CeNiRu2B2 (Cmmm), 99Ru Mössbauer spectrum by r²SCAN -> ruthenium isomer shift referenced to metallic ruthenium -0.15 mm/s, signed quadrupole coupling constant (QCC) of Ru 0.54 mm/s, electric field gradient V$_{zz}$ at Ru 6.99 ×10²¹ V/m², ruthenium electric field gradient (EFG) asymmetry parameter 0.82
YRu$_{2}$Ga$_{2}$C (P4/mmm), recoil-free γ-ray resonance absorption by ruthenium-99 by r²SCAN -> ruthenium isomer shift referenced to metallic ruthenium -0.39 mm/s, signed quadrupole coupling constant (QCC) of Ru 0.23 mm/s, electric field gradient V$_{zz}$ at Ru 2.91 ×10²¹ V/m², ruthenium electric field gradient (EFG) asymmetry parameter 0.87
W$_{2}$RuIr (Pmma), recoil-free γ-ray resonance absorption by ruthenium-99 by r²SCAN -> ruthenium isomer shift referenced to metallic ruthenium -0.01 mm/s, signed quadrupole coupling constant (QCC) of Ru -0.04 mm/s, electric field gradient V$_{zz}$ at Ru -0.47 ×10²¹ V/m², ruthenium electric field gradient (EFG) asymmetry parameter 0.10
La$_{2}$Ni$_{3}$RuGa$_{4}$ (P$\bar{4}$m2), recoil-free γ-ray resonance absorption by ruthenium-99 by r²SCAN -> ruthenium isomer shift referenced to metallic ruthenium -0.27 mm/s, signed quadrupole coupling constant (QCC) of Ru 0.51 mm/s, electric field gradient V$_{zz}$ at Ru 6.63 ×10²¹ V/m², ruthenium electric field gradient (EFG) asymmetry parameter 0.00
Hf6RuGa2 (P-62m), 99Ru Mössbauer spectrum by r²SCAN -> ruthenium isomer shift referenced to metallic ruthenium 0.19 mm/s, signed quadrupole coupling constant (QCC) of Ru 1.25 mm/s, electric field gradient V$_{zz}$ at Ru 16.2 ×10²¹ V/m², ruthenium electric field gradient (EFG) asymmetry parameter 0.00
NbCoRuGa (F$\bar{4}$3m), recoil-free γ-ray resonance absorption by ruthenium-99 by r²SCAN -> ruthenium isomer shift referenced to metallic ruthenium -0.17 mm/s, signed quadrupole coupling constant (QCC) of Ru -0.04 mm/s, electric field gradient V$_{zz}$ at Ru -0.53 ×10²¹ V/m², ruthenium electric field gradient (EFG) asymmetry parameter 0.00
BaRuV2O8 (C2/m, #12), 99Ru Mössbauer parameters by r²SCAN -> ruthenium isomer shift referenced to metallic ruthenium -0.18 mm/s, signed quadrupole coupling constant (QCC) of Ru 1.27 mm/s, electric field gradient V$_{zz}$ at Ru 16.3 ×10²¹ V/m², ruthenium electric field gradient (EFG) asymmetry parameter 0.19
PbRuF7 (P-1), 99Ru Mössbauer spectrum by r2SCAN+rVV10 -> ruthenium isomer shift referenced to metallic ruthenium 0.07 mm/s, signed quadrupole coupling constant (QCC) of Ru 0.10 mm/s, electric field gradient V$_{zz}$ at Ru 1.26 ×10²¹ V/m², ruthenium electric field gradient (EFG) asymmetry parameter 0.14
YMg$_{2}$Ru (Cmcm), recoil-free γ-ray resonance absorption by ruthenium-99 by r²SCAN -> ruthenium isomer shift referenced to metallic ruthenium 0.02 mm/s, signed quadrupole coupling constant (QCC) of Ru 0.43 mm/s, electric field gradient V$_{zz}$ at Ru 5.53 ×10²¹ V/m², ruthenium electric field gradient (EFG) asymmetry parameter 0.72
LaRu$_{2}$SbN (Cmcm), recoil-free γ-ray resonance absorption by ruthenium-99 by r²SCAN -> ruthenium isomer shift referenced to metallic ruthenium -0.43 mm/s, signed quadrupole coupling constant (QCC) of Ru 0.30 mm/s, electric field gradient V$_{zz}$ at Ru 3.88 ×10²¹ V/m², ruthenium electric field gradient (EFG) asymmetry parameter 0.37
Ru2HfSn (P4/mmm), 99Ru Mössbauer spectrum by r²SCAN -> ruthenium isomer shift referenced to metallic ruthenium -0.51 mm/s, signed quadrupole coupling constant (QCC) of Ru 0.22 mm/s, electric field gradient V$_{zz}$ at Ru 2.84 ×10²¹ V/m², ruthenium electric field gradient (EFG) asymmetry parameter 0.88
NbRuTe$_{2}$ (P2$_{1}$/c), recoil-free γ-ray resonance absorption by ruthenium-99 by r2SCAN+rVV10 -> ruthenium isomer shift referenced to metallic ruthenium -0.31 mm/s, signed quadrupole coupling constant (QCC) of Ru 0.58 mm/s, electric field gradient V$_{zz}$ at Ru 7.48 ×10²¹ V/m², ruthenium electric field gradient (EFG) asymmetry parameter 0.77
Ti$_{2}$Nb$_{6}$Ru (C2/m), recoil-free γ-ray resonance absorption by ruthenium-99 by r²SCAN -> ruthenium isomer shift referenced to metallic ruthenium 0.08 mm/s, signed quadrupole coupling constant (QCC) of Ru 0.46 mm/s, electric field gradient V$_{zz}$ at Ru 5.93 ×10²¹ V/m², ruthenium electric field gradient (EFG) asymmetry parameter 0.73
Ru$_{2}$GaGe (Fm$\bar{3}$m), recoil-free γ-ray resonance absorption by ruthenium-99 by r²SCAN -> ruthenium isomer shift referenced to metallic ruthenium -0.62 mm/s, signed quadrupole coupling constant (QCC) of Ru 0.00 mm/s
SrRuSi$_{2}$ (P2$_{1}$/m), recoil-free γ-ray resonance absorption by ruthenium-99 by r²SCAN -> ruthenium isomer shift referenced to metallic ruthenium -0.30 mm/s, signed quadrupole coupling constant (QCC) of Ru 0.28 mm/s, electric field gradient V$_{zz}$ at Ru 3.61 ×10²¹ V/m², ruthenium electric field gradient (EFG) asymmetry parameter 0.37
Mg$_{2}$RuGe (P6$_{3}$/mmc), recoil-free γ-ray resonance absorption by ruthenium-99 by r²SCAN -> ruthenium isomer shift referenced to metallic ruthenium -0.28 mm/s, signed quadrupole coupling constant (QCC) of Ru -0.31 mm/s, electric field gradient V$_{zz}$ at Ru -3.94 ×10²¹ V/m², ruthenium electric field gradient (EFG) asymmetry parameter 0.00